First-principles data

PBE+D4 gives Zn6GaAl3O12 [Cm] (remark: doubtful: it includes the strain energy of another functional's geometry) an enthalpy of formation of -2.03 eV per atom.
LDA gives SnSi₂O₆ [C222, No. 21] (+2% axial strain along [010] at fixed cross-section) a ⟨dNN⟩ of 1.639 angstrom, a smallest first-neighbour distance of oxygen of 1.601 angstrom and a longest O–neighbour distance in the first coordination sphere of 1.608 angstrom.